Calculated properties

AlNi in Pm-3m, #221, Ir incorporated on the Al sublattice by r2SCAN (remark: not checked against measurements) -> solution energy of Ir relative to bulk Ir and bulk Al 1.52 eV
Sn atom dissolved interstitially in amorphous Si4O5N2, charge state q = +2, electron chemical potential at midgap, average over the cells' most stable sites by PBEsol on r2SCAN geometries (remark: not checked against measurements; a learned potential made the glass) -> E_sol (ref. bulk Sn) 2.25 eV, E_sol vs. isolated Sn atom -1.32 eV
B2Nb in P6/mmm, #191, Cr interstitial by r2SCAN (remark: not checked against measurements; the ideal crystal is unstable in this method; it pushes an atom of B off its site) -> dissolution energy of Cr, referenced to bulk Cr 7.27 eV
W atom dissolved interstitially in amorphous TiO2, charge state q = +4, electron chemical potential at midgap, average over the cells' most stable sites by PBEsol on r2SCAN geometries (remark: not checked against measurements; a learned potential made the glass; charge or spin leaves the guest in some cells) -> E_sol (ref. bulk W) -3.69 eV, E_sol vs. isolated W atom -12.83 eV
Si2Zr in Cmcm, #63, Pd interstitial by RPBE on r2SCAN geometries (remark: not checked against measurements) -> dissolution energy of Pd, referenced to bulk Pd -0.08 eV
Nb2O5 in the amorphous state, one Kr atom, deepest energy well in a single cell, centered 2.71 Å from the closest atom of the undisturbed matrix, with a closest contact of 2.90 Å between Kr and O by r2SCAN+rVV10 (remark: not checked against measurements; a learned potential made the glass) -> solution energy E_sol (gas-phase reference, negative = bound) 0.30 eV, zero-point energy correction to the solution energy 0.02 eV
IrSi in Pnma, Sn on Si's site by optB86b-vdW on r2SCAN geometries (remark: not checked against measurements) -> solution energy of Sn relative to bulk Sn and bulk Si 1.37 eV
C2SiTi3 in P6_3/mmc, #194, Ag interstitial by optB86b-vdW on r2SCAN geometries (remark: not checked against measurements) -> dissolution energy of Ag, referenced to bulk Ag 2.30 eV